r2SCAN meta-GGA run on double hexagonal close-packed cerium (space group P63/mmc) finished: absorption of a small sphere in water (400 to 700 nm) = 6.9 μm²/μm³, absorption of a small sphere in water (700 to 1350 nm) = 2.4 μm²/μm³
r2SCAN meta-GGA run on CaPtCuAl5 (space group Imm2) finished: wavelength (dip in reflectance) = 720 nm, reflectance (dip in reflectance) = 54 %
r2SCAN meta-GGA run on ZrPtCuIn (space group F-43m) finished: electrons per atom (filled shells, Zr 4d) = 3.1, band centre from the Fermi level (filled shells, Zr 4d) = -2.63 eV, electrons per atom (filled shells, Pt 5d) = 8.9, band centre from the Fermi level (filled shells, Pt 5d) = -3.75 eV, electrons per atom (filled shells, Cu 3d) = 9.7, band centre from the Fermi level (filled shells, Cu 3d) = -3.07 eV
r2SCAN meta-GGA run on Mg31ZnO32 (space group Pm-3m) finished: field gradient Vzz (Zn) = 0.00 ×10²¹ V/m²
r2SCAN meta-GGA run on Ba2SrB6O12 (space group R-3c) finished: mean Bader charge (Ba) = 1.69 e, mean Bader charge (Sr) = 1.68 e, mean Bader charge (B) = 2.41 e, mean Bader charge (O) = -1.63 e
r2SCAN with spin–orbit coupling run on MgCu2P4 (space group Fddd) finished: valence spin splitting = 0.00 meV, valence spin splitting coefficient α = 0.00 eV Å, conduction spin splitting = 0.00 meV, conduction spin splitting coefficient α = 0.00 eV Å
r2SCAN meta-GGA run on Co2Pd4As3 (space group Amm2) finished: mean Bader charge (Co) = 0.22 e, mean Bader charge (Pd) = -0.05 e, mean Bader charge (As) = -0.08 e
r2SCAN meta-GGA run on BaAgInF6 (space group P312) finished: field gradient Vzz (Ag) = 3.65 ×10²¹ V/m², field gradient's asymmetry (Ag) = 0.00, field gradient Vzz (Ba) = -1.17 ×10²¹ V/m², field gradient's asymmetry (Ba) = 0.00, quadrupole coupling size (Ba) = 6.67 MHz, highest NQR line (Ba) = 3.33 MHz